DFT results

PBEsol+DMFT gives Cr5NiTe8 (space group P2/m) (-1.5% biaxial strain in the (001) plane) a highest long-lived on-site d-electron moment in the paramagnetic (PM) phase of 3.412 μB and a maximum instantaneous local moment of a d shell of 3.639 μB.
PBEsol+DMFT gives TiSe$_{2}$ (space group P6$_{3}$/mmc) a highest long-lived on-site d-electron moment in the paramagnetic (PM) phase of 0.037 μB, a maximum instantaneous local moment of a d shell of 1.468 μB and a mass enhancement m*/m of 1.086.
PBEsol+DMFT predicts that orthorhombic CuGeO3 (space group Pmma) (+4.5% shear strain between [001] and [100]) has a highest long-lived on-site d-electron moment in the paramagnetic (PM) phase of 0.899 μB and a maximum instantaneous local moment of a d shell of 0.957 μB.
PBEsol+DMFT predicts that Nb2CS2 (space group R-3m) (+1.6% uniaxial strain along [11-20]) has a highest long-lived on-site d-electron moment in the paramagnetic (PM) phase of 0.056 μB, a maximum instantaneous local moment of a d shell of 1.661 μB and a mass enhancement m*/m of 1.046.
PBEsol+DMFT gives CoNi$_{2}$ (space group C2/m) (ε_[010] = -2%, uniaxial) a highest long-lived on-site d-electron moment in the paramagnetic (PM) phase of 1.048 μB, a maximum instantaneous local moment of a d shell of 1.680 μB and a mass enhancement m*/m of 2.406.
PBEsol+DMFT predicts that BaPd2Si (space group Pmmn) has a highest long-lived on-site d-electron moment in the paramagnetic (PM) phase of 0.013 μB, a maximum instantaneous local moment of a d shell of 0.628 μB and a mass enhancement m*/m of 1.008.
PBEsol+DMFT predicts that IrMn (space group P4/mmm) ((001) plane strained biaxially by +1.5%) has a highest long-lived on-site d-electron moment in the paramagnetic (PM) phase of 2.250 μB and a maximum instantaneous local moment of a d shell of 2.865 μB.
PBEsol+DMFT predicts that InRuGa (space group Cmcm) has a highest long-lived on-site d-electron moment in the paramagnetic (PM) phase of 0.134 μB, a maximum instantaneous local moment of a d shell of 1.465 μB and a mass enhancement m*/m of 1.167.
PBEsol+DMFT predicts that Zr$_{3}$NbAl$_{2}$C$_{2}$ (space group P3m1) has a highest long-lived on-site d-electron moment in the paramagnetic (PM) phase of 0.093 μB, a maximum instantaneous local moment of a d shell of 1.696 μB and a mass enhancement m*/m of 1.027.
PBEsol+DMFT gives TiMnIrPd (space group P4$_{2}$/mmc) a highest long-lived on-site d-electron moment in the paramagnetic (PM) phase of 3.514 μB and a maximum instantaneous local moment of a d shell of 3.685 μB.
PBEsol+DMFT predicts that NbSnPtSe6 (space group R3) (at 1 GPa) has a highest long-lived on-site d-electron moment in the paramagnetic (PM) phase of 0.274 μB, a maximum instantaneous local moment of a d shell of 1.708 μB and a mass enhancement m*/m of 1.137.
PBEsol+DMFT gives MnIr$_{4}$CuGa$_{2}$ (space group P4/mmm) (remark: not the ground state) a highest long-lived on-site d-electron moment in the paramagnetic (PM) phase of 3.485 μB and a maximum instantaneous local moment of a d shell of 3.670 μB.